First-principles data

When HfZrO4 in P-4m2 (+0.8% biaxial strain parallel to (001)) is calculated with DFT (LDA), the strain normal to the (001) plane is -0.335 %.

When L10 AuCu in P4/mmm (+0.5% biaxial strain parallel to (001)) is calculated with DFT (PBEsol), the strain normal to the (001) plane is -0.733 %.

When KLiTe in P4/nmm (-2% biaxial strain parallel to (001)) is calculated with DFT (PBE), the strain normal to the (001) plane is 1.853 %.

When Sc3Ga2N5 in I4/mmm (+2.4% biaxial strain parallel to (001)) is calculated with DFT (PBE), the strain normal to the (001) plane is -1.827 %.

We ran DFT (PBEsol) on Al2GaBAs4 in P-42m (-1.2% biaxial strain parallel to (001)) and found that its strain normal to the (001) plane is 1.018 %.

When CdZnSe2 in P-4m2 (+1% biaxial strain parallel to (001)) is calculated with DFT (r2SCAN), the strain normal to the (001) plane is -1.335 %.

When In5AlN6 in P-4m2 (+2.25% biaxial strain parallel to (001)) is calculated with DFT (r2SCAN), the strain normal to the (001) plane is -3.051 %.

We ran DFT (PBEsol) on RuCu2Al6 in I4/mmm (+1.5% biaxial strain parallel to (001)) and found that its strain normal to the (001) plane is -1.440 %.

When Sc2Pd3Al3 in P-4m2 (+2.25% biaxial strain parallel to (001)) is calculated with DFT (PBEsol), the strain normal to the (001) plane is -2.890 %.

We ran DFT (PBE) on TiHfCN in P4/mmm (+0.5% biaxial strain parallel to (001)) and found that its strain normal to the (001) plane is -0.211 %.

We ran DFT (PBE) on MnCuCd2 in P4/mmm (+2.4% biaxial strain parallel to (001)) and found that its strain normal to the (001) plane is -4.262 %.

We ran DFT (r2SCAN) on scheelite SrWO4 in I4_1/a (-1.5% biaxial strain parallel to (001)) and found that its strain normal to the (001) plane is 1.311 %.

When GeSc2Se2Te2 in I-4m2 (-1.2% biaxial strain in the (001) plane) is calculated with DFT (r2SCAN), the strain normal to the (001) plane is 0.365 %.

When LiInO2 in I4_1/amd (-1.2% biaxial strain parallel to (001)) is calculated with DFT (PBEsol), the strain normal to the (001) plane is 2.146 %.

We ran DFT (PBE) on Y2Sc2InN5 in I4/mmm (+1% biaxial strain parallel to (001)) and found that its strain normal to the (001) plane is -0.604 %.

We ran DFT (PBEsol) on L10 FeNi in P4/mmm (-1% biaxial strain parallel to (001)) and found that its strain normal to the (001) plane is 0.964 %.